LDA gives AlGaO3 (R3c) an enthalpy of formation of -2.81 eV/atom.

PBEsol gives an AgPb(110) slab (Pm-3m) (15.5 Å film) (remark: doubtful: it includes the strain energy of another functional's geometry) a surface energy per unit area of 0.58 J/m2.

PBEsol predicts that Sb substituting for Ge in Cd2Zn2SiGeS8 (C2/m) (1 in 4) (remark: doubtful: the moment doesn't fit the electron count, so bands are partly filled on this k-mesh) has a total spin magnetic moment of the cell of 0.750 μ_B and a maximum site-projected spin moment of 0.121 μ_B.

LDA+U predicts that BiNbO4 (I41/amd) has a CBM effective mass of 0.47 m₀.

PET-OMat-S (machine-learned potential) gives Pb incorporated on the Bi sublattice in Cu2GaBi (P-6m2) (1 in 8) a substitutional energy of 0.05 eV.

CHGNet 0.3.0 (machine-learned potential) gives the (001) surface of Nb (Im-3m) (14.7 Å film) a surface energy per unit area of 1.95 J/m2. Measurements on Nb (Im-3m) find a mean surface energy of 2.1 J/m² (high temperature, printed temperature unit doubtful).

PBEsol predicts that Al substituting for Si in TiSiC2 (R3m) (under -1% of biaxial strain in the (0001) plane (on the ordered crystal's own axes), 1 in 16) has a substitutional energy of 1.54 eV.

MACE-MPA-0+D3(BJ) (machine-learned potential) predicts that ordered Al0.5Ga0.5As (Cm) has a mean atomic volume of 22.8 Å³ per atom.

PET-OMat-S (machine-learned potential) gives an α-Sn(110) slab (18.8 Å film, hydrogen-capped) an excess energy per unit surface area vs. the bulk and free H2 molecules of 0.415 J/m2.

PBEsol gives dhcp Al (P63/mmc) a mean density of states in a window of roughly ±0.2 eV centred on EF of 0.407 states/eV per atom and a mean carrier speed at the Fermi energy of 12.66 10⁵ m/s.

PBE predicts that Ti4CrMoN6 (C2/m) (remark: doubtful: it includes the strain energy of another functional's geometry) has an enthalpy of formation of -1.24 eV/atom.

LDA gives S incorporated on the Te sublattice in NiTeSe (P3m1) (1 in 9) (remark: doubtful: it includes the strain energy of another functional's geometry) a substitutional energy of -0.36 eV.

PBE gives the (10-10) surface of MgZrN2 (R-3m) (4.7 Å film) an EA of 3.27 eV.

PW91 gives a Pb3Si2C(100) slab (I-4m2) (6.2 Å film) a mean density of states in a window of roughly ±0.2 eV centred on EF of 0.381 states/eV per atom.

rev-vdW-DF2 gives Hf3ZrSe8 (P2/m) a calculated energy gap of 0.37 eV.

PBE+D3(BJ) predicts that a neutral S-on-W antisite defect in WMoS2Te2 (P-6m2) (24-atom cell) has an avg. 1NN radial relaxation around the defect (+ outward, − inward) of 0.059 Å and a largest displacement of a host atom of 0.082 Å.

PBEsol+D3(BJ) gives In5P3As2 (R3m) (remark: doubtful: it includes the strain energy of another functional's geometry) an enthalpy of formation of -0.14 eV/atom.

r2SCAN+rVV10 gives TiAsCl (P3m1) a bulk modulus K of 32 GPa.

HSE06 gives Sb2Se2Te (R-3m) a calculated smallest direct gap of 0.687 eV.

HSE06 gives the (11-20) surface of Li2SnN2 (P-3m1) (4.9 Å film) an EA of 3.42 eV.

PBE0@PBE predicts that a Mg2ZnO3(001) slab (I4/mmm) (12.7 Å film) has an EA of 1.63 eV.

MACE-MPA-0 (machine-learned potential) gives a CdInAlO4(11-20) slab (R3m) (8.4 Å film) a surface energy per unit area of 0.81 J/m2.

PBEsol predicts that Mo3Ni2 (C2/m) (remark: doubtful: it includes the strain energy of another functional's geometry) has an enthalpy of formation of -0.02 eV/atom.

PBE predicts that a film, in (10-11) orientation, of Ni3S2 (about 12 Å thick, with Mg for the outermost Ni) has a mean NN distance of 2.261 Å, a vertical height h between the lowest and highest atoms of 11.84 Å and a nearest-neighbor distance between a substituted site and the rest of the film of 2.447 Å.

SevenNet-0 (machine-learned potential) predicts that Bi incorporated on the Hg sublattice in CdHgZnSe3 (Imm2) (1 in 5) has a substitutional energy of 0.08 eV.

PET-MAD-S 1.6 (machine-learned potential) predicts that neutral F at an interstitial site in GeSi5 (P3m1) (24-atom cell, Ge-rich) has a ΔEf of -1.67 eV.

MACE-MPA-0 (machine-learned potential) predicts that In12P6BiSb4As (Cm) has a polycrystalline transverse sound velocity of 1.826 km/s and a Debye temperature from elastic wave velocities of 194.6 K.

LDA gives a HfTi2N3(001) slab (Immm) (18.5 Å film) a work function Φ of 3.64 eV.

PET-OMat-S (machine-learned potential) predicts that neutral H at an interstitial site in NbS2 (P63/mmc) (24-atom cell, Nb-rich) (remark: doubtful: it includes the strain energy of another functional's geometry) has a ΔEf of -0.27 eV.

PBE gives Li2MnCoAs2 (P-4m2) (remark: doubtful) a length of lattice vector a of 3.817 Å, a lattice constant c of 6.254 Å, a crystallographic density Dx of 5.059 g/cm^3, a mean NN distance of 2.502 Å and a smallest interatomic separation of 2.409 Å.

PBEsol predicts that As incorporated on the Si sublattice (next to 1 Co and 3 Ni) in Co2NiSi6 (P-3m1) (1 in 24) has a substitutional energy of 1.03 eV.

r2SCAN predicts that S substituting for Se (next to 2 Mo and 1 W) in NbW2MoSe8 (Pmm2) (1 in 16) (remark: doubtful) has a mean density of states in a window of roughly ±0.4 eV centred on EF of 0.243 states/eV per atom.